Calculated properties

Within harmonic transition-state theory on RPBE//rev-vdW-DF2, the reaction Ru(dmpd)* → Ru* + dmpd* on Ru(10-15) precovered with 13.3 O per nm² (1.35 nm² cell, dmpd: 2,4-dimethylpentadienyl) (remark: the surface itself rearranges; the layer rearranges into a higher form than its reference, and a lower one may exist; the search may have missed a lower arrangement of the layer; only an estimate, as no saddle converged) is found to have a log10 of the forward rate constant in s⁻¹ at 200 °C of -15.3, a log10 of the forward rate constant in s⁻¹ at 300 °C of -10.3 and a log10 of the forward rate constant in s⁻¹ at 400 °C of -6.8.
Within DD-PBE0 on HSE06 geometries, a Ca_Si center in 4H-CSi (4H polytype, charge -1, spin 1/2, on the quasi-cubic site of Si, about Cs symmetry, nucleus: C with 4 Si at 1.87 to 1.89 Å, 2.91 Å from the atom with the most spin, mean of 2 alike) is found to have an A_iso(¹³C) of 3.26 MHz, a dipolar ¹³C hyperfine coupling constant T (A∥ = a_iso + 2T) of 1.68 MHz and a spin density integrated over the atom's Voronoi cell of 0.011 electrons.
Within r2SCAN, Ge_Ga-doped α-Ga2O3 (R-3c) at 6.25% Ga-site occupancy (2.6×10^21 cm^-3) (periodic array of neutral dopants, at the undoped r2SCAN lattice, no spin-orbit coupling) (remark: the same calculation in HSE06 missed its lab check) is found to have a computed ΔEg (undoped host, same electron density, jellium background) of -0.038 eV, an electron optical mass in the jellium-doped pure host at equal carrier density of 0.536 m0 and a bare plasma energy of the jellium-doped host at the same electron density of 2.58 eV.
Ni(CO)4 adsorbed on Ni-terminated δ-Ni2Si(100) (axes b < a < c) precovered with 22.9 Ni per nm² (1.05 nm² cell) was studied in rev-vdW-DF2 (remark: it may split as it lands), where its shortest bond between an Ni atom of the adsorbate and an Ni atom of the surface equals 2.33 Å, its closest C(ads)–Ni(surf) contact equals 1.86 Å, its closest O(ads)–Ni(surf) contact equals 2.02 Å, its longest Ni–C bond in the adsorbed species equals 2.07 Å and its longest C–O bond in the adsorbed species equals 1.23 Å.
Within ωB97M-V/SMD//B3LYP-D4, the aqueous cleavage of the Ge-H bond of GeH3-H by OH⁻ with N(CH3)4⁺ (3 further explicit waters, etchant at 1 mol/L, its parts already together, associative path) (remark: this method missed its lab check; the vibrations don't confirm a saddle) is found to have a Gibbs free energy of the first transition state (Ge-O bond formation) relative to the separated reactants at 25 °C of 100.4 kJ mol⁻¹.
Vacancy-mediated Re diffusion in AlOs (space group Pm-3m) (starting from Re on Os's site and a vacancy of Os, whose lowest pair has Re moved to Al's site) was studied in RPBE on r2SCAN geometries (remark: the same calculation in r2SCAN missed its lab check; an upper bound), where its activation energy of diffusion at a fixed vacancy concentration equals 2.64 eV.
The (C_N–Be_Al) defect complex in wurtzite AlN (charge +1, spin 1/2, about Cs symmetry, nucleus: Al with 4 N at 1.87 to 2.02 Å, 3.0 Å from the atom with the most spin, mean of 2 alike) was studied in HSE06 (remark: this charge is never the stable one), where its aluminum-27 nuclear quadrupole coupling eQV_zz/h equals 9.50 MHz, its asymmetry of the EFG tensor equals 0.64, its spin density integrated over the atom's Voronoi cell equals 0.017 electrons, its atomic s spin population ρs (PAW sphere) equals 0.004 electrons, its atomic p spin population ρp (PAW sphere) equals 0.008 electrons and its integrated d spin density inside the atomic PAW sphere equals 0.002 electrons.
Within r2SCAN ΔSCF on r2SCAN+rVV10 geometries, a surface N atom (bonded to 2 Ta, and to P of the adsorbate; 0.9 Å above the adsorbate-free surface's top heavy atom) beside reacted PCl3 (split into P (on N and Ta) and 3 × Cl (on Ta)) on bare cubic TaN(100), distorted (coverage 0.65 per nm²) (remark: its lab check passed, but had no case like this; the thin slab distorts; the surface is metastable, as it has a lower form; the slab is probably too thin, so it may be 0.4 eV off; other products may be lower) is found to have a N 1s BE (vs. EF, one-point calibration to experiment) of 396.87 eV, a N 1s chemical shift referenced to the substrate's own N 1s line of -1.55 eV, an initial-state part of BE(N 1s) − BE(substrate N 1s) of -1.72 eV and a final-state (screening) contribution to the N 1s binding energy shift from the substrate line of 0.17 eV.
Within B3LYP-D4/C-PCM, the intermediate in the aqueous oxidation of the Si-Si bond of Si(OH)-Si at a corner of a ten-atom cage cut from silicon and capped with H, as on a (111) face (a cluster model of silicon) by peracetic acid with HF (3 further explicit waters, etchant at 1 mol/L, its parts already together, multistep oxidation; at this point: adduct) is found to have a d(Si–Si) for the bond to the leaving group of 2.465 Å.
The (Na_Sr–Na_Sr) defect complex in tetragonal O3SrTi (space group I4/mcm) (charge -1, spin 1/2, about C1 symmetry, nucleus: O with 2 Ti at 1.89 to 2.08 Å and 2 Sr at 2.63 to 2.73 Å, 2.65 Å from the atom with the most spin, mean of 2 alike) was studied in HSE06 (remark: this charge is never the stable one; some of the distortion may be the host's own), where its ¹⁷O A_iso equals -11.6 MHz, its ¹⁷O dipolar hyperfine coupling T (A∥ = a_iso + 2T) equals -14.2 MHz, its ¹⁷O quadrupole coupling constant equals -1.95 MHz, its asymmetry of the EFG tensor equals 0.74, its spin density integrated over the atom's Voronoi cell equals 0.084 electrons and its atomic s spin population ρs (PAW sphere) equals 0.002 electrons.
A loss peak (mostly the Si-H stretch of SiH bonded to three Mo) in the infrared difference spectrum (after less before, reacting groups only, field normal to the surface, 20 cm-1 line width) of the step Cl* + SiH3* → SiH3Cl (earlier: SiH3Cl dissociates at its bond to Cl) on adsorbate-free Mo(110) (1.1 nm² cell) was studied in r2SCAN+rVV10 (remark: not checked against measurements; the product may have lower forms), where its infrared (IR) absorption intensity lost per simulation cell, as for one line of the same height equals 32 km/mol.
Those unreacted O-H bonds that were held in place (2 per cell) around the step O-HfCl3* + H2O → O-HfCl2(OH)* + HCl (earlier: HfCl4 binds at O-H and loses Cl as HCl) on amorphous InGaZnO4 surface with 6.9 OH groups per nm² (1.2 nm² cell) was studied in finite-field PBEsol (remark: not checked against measurements; one small patch, and a learned potential made the glass; other bonds also changed, which the equation doesn't show; the product may have lower forms; each bond is taken as a local mode), where its ΣI_IR of their stretches (after the step, E ∥ surface normal) equals 25 km/mol.
Pt on Si's site in Si2CN4 (space group Aea2) was studied in DD-RSH-CAM (remark: the carriers may be the host's own; a charge may not be stable), where its lowest value of q among the stable charge states equals -4 e.
Within r2SCAN, Ni on Si's site in Si2N2O (space group Cmc21) (net spin 4 μB at charge 0 and 3 μB at charge -1) (remark: the spin is unsure; such barriers missed their lab check, and real ones can be far lower) is found to have an Eb (Marcus), hole capture, q = -1 of 0.03 eV.
Within HSE06-D3(BJ)//r2SCAN+rVV10, the etch step (*Si)2(*SiH)SiF + HF(g) + H2O(g) → (*Si)(*SiH)SiF2 + *SiH + H2O(g) (HF breaking the Si-Si back bond, with H2O as the proton's relay; doped with As; As in place of a subsurface Si, two bonds from the site) on Si(100)-2×1 with the dangling bond of every dimer atom saturated by one H (1.18 nm² cell) (remark: r2SCAN+rVV10 missed its lab check on barriers; a lower path may exist; a state is metallic, and so sensitive to the k-mesh; for very heavy doping, and the dopant's effect is uncertain by about 0.1 eV; its electronic state is in doubt) is found to have an intrinsic activation barrier (referenced to the adsorbed reactants) of 1.56 eV, a ΔETS vs. isolated reactants of 0.72 eV and a transition-state energy relative to the adsorbed products of 1.62 eV.
A Be_C center in C (space group Fd-3m) (charge -1, spin 1/2, about C3v symmetry, nucleus: C with 3 C at 1.50 to 1.53 Å and 1 Be at 1.63 Å, 2.72 Å from the atom with the most spin, mean of 3 alike) was studied in DD-PBE0 on HSE06 geometries, where its A_iso(¹³C) equals 10.5 MHz, its dipolar ¹³C hyperfine coupling constant T (A∥ = a_iso + 2T) equals 5.79 MHz and its spin density integrated over the atom's Voronoi cell equals 0.042 electrons.